TiN (100), bare, reaction Mo(MeCp)(CO)2(NO) → O* + C8H7MoNO2* (Mo(MeCp)(CO)2(NO) = dicarbonyl(methylcyclopentadienyl)(nitrosyl)molybdenum) at a full inhibitor layer of acetylacetone (enol) (bound by Hacac → C5H7O2* + ½ H2; 3.4 per nm²), less one molecule per cell,, 1.78 nm² supercell; r2SCAN+rVV10; N–O distance between the reacting atoms in the transition state: 1.75 Å; N–Ti distance between the reacting atoms in the transition state: 1.94 Å; O–Ti distance between the reacting atoms in the transition state: 1.96 Å
clean (110) facet of W, reaction Hf(NO3)4 → HfN4O12* (with its ring open) at a full inhibitor layer of acetic acid (bound by AcOH → C2H3O2* + ½ H2; 7.4 per nm²), 1.48 nm² supercell; r2SCAN+rVV10 (remark: an unconfirmed saddle; its electronic state is in doubt; other bonds change too; the inhibitors move aside, over an unknown barrier); N–O distance between the reacting atoms in the transition state: 1.43 Å; N–W distance between the reacting atoms in the transition state: 2.74 Å; O–W distance between the reacting atoms in the transition state: 2.19 Å